Calculated properties

[r²SCAN+rVV10] La8Sn3Bi3 (C2): calculated band gap including spin-orbit coupling = 0.00 eV
[DFT-HSE06] CaMg30ZnO32 (P4/mmm): calculated band gap including spin-orbit coupling = 6.02 eV
[DFT-r2SCAN] Au8In2Si (Cm): calculated band gap including spin-orbit coupling = 0.00 eV
[DFT-HSE06] Sr3Hg2P4 (C2/m): calculated band gap including spin-orbit coupling = 0.00 eV
[DFT-HSE06] Ag4Ge2Te5 (R-3m): calculated band gap including spin-orbit coupling = 0.00 eV
[DFT-r2SCAN] MoRh4Pt4 (I4/mmm): calculated band gap including spin-orbit coupling = 0.00 eV
[DFT-r2SCAN] PdPt14As (Amm2): calculated band gap including spin-orbit coupling = 0.00 eV
[DFT-HSE06] Ba6SbS2Cl3 (C2/m): calculated band gap including spin-orbit coupling = 0.00 eV
[DFT-r2SCAN] CaLaMg2Sn2 (P-3m1): calculated band gap including spin-orbit coupling = 0.00 eV
[DFT-r2SCAN] Ca2Ni2Sn (C2/c): calculated band gap including spin-orbit coupling = 0.00 eV
[DFT-HSE06] InSnSe (I4/mmm): calculated band gap including spin-orbit coupling = 0.00 eV
[DFT-r2SCAN] In4Sn3 (R-3m): calculated band gap including spin-orbit coupling = 0.00 eV
[DFT-HSE06] Nb2Te2Se (C2/m): calculated band gap including spin-orbit coupling = 0.00 eV
[DFT-r2SCAN] Pa4PuO10 (R-3m): calculated band gap including spin-orbit coupling = 0.00 eV
[DFT-HSE06] Mn5SnCl12 (C2/m): calculated band gap including spin-orbit coupling = 4.03 eV
[DFT-r2SCAN] TaPd5 (Cmmm): calculated band gap including spin-orbit coupling = 0.00 eV
[DFT-r2SCAN] NbNiRuPt (Pmmm): calculated band gap including spin-orbit coupling = 0.00 eV
[r²SCAN+rVV10] BaZnSnSb2 (Cmc21): calculated band gap including spin-orbit coupling = 0.00 eV
[DFT-r2SCAN] Ni6AuZn2 (C2/m): calculated band gap including spin-orbit coupling = 0.00 eV
[DFT-HSE06] Pd7SnP2Te2 (I4/mmm): calculated band gap including spin-orbit coupling = 0.00 eV
[DFT-HSE06] YScTeS (R3m): calculated band gap including spin-orbit coupling = 0.00 eV
[DFT-r2SCAN] Sc3SnC (Pm-3m): calculated band gap including spin-orbit coupling = 0.00 eV
[DFT-r2SCAN] V5Ir4Pd (P4/mmm): calculated band gap including spin-orbit coupling = 0.00 eV
[DFT-r2SCAN] BaNiHfS3 (Cmcm): calculated band gap including spin-orbit coupling = 0.00 eV